Task: estimate the PET-OMat-S (machine-learned potential) result for Ge2ScSb3Se4Te4 (C222).
Answer: frequency of the highest optical mode at Γ in the computed cell 220.4 cm^-1

Task: estimate the PBEsol result for Si.
Answer: frequency of the highest optical mode at Γ in the computed cell 508.2 cm^-1

Task: estimate the PBE result for CuAu-ordered In0.5Ga0.5Sb.
Answer: frequency of the highest optical mode at Γ in the computed cell 192.6 cm^-1 and energy of mixing ΔE_mix (reference states: InSb and GaSb, both in space group F-43m) 15.27 meV atom⁻¹

Task: estimate the SevenNet-l3i5 (machine-learned potential) result for GeC2Si3N8 (Pm).
Answer: frequency of the highest optical mode at Γ in the computed cell 1143 cm^-1

Task: estimate the PBEsol result for rock salt GaN.
Answer: frequency of the highest optical mode at Γ in the computed cell 571.0 cm^-1

Q: What does rigid-ion Morse (force field) give for ordered Mg0.5Zn0.5O (P4/mmm)?
A: The frequency of the highest optical mode at Γ in the computed cell is 661.4 cm^-1 and the energy of mixing ΔE_mix (reference states: ZnO and MgO, both in space group Fm-3m) is 3.407 meV atom⁻¹.

Task: estimate the PBE result for ordered Mg0.75Cd0.25S (Pm-3m).
Answer: frequency of the highest optical mode at Γ in the computed cell 275.3 cm^-1 and energy of mixing ΔE_mix (reference states: CdS and MgS, both in space group Fm-3m) 24.64 meV atom⁻¹

Q: What does r²SCAN give for SnO2 (P42/nmc)?
A: The frequency of the highest optical mode at Γ in the computed cell is 736.1 cm^-1.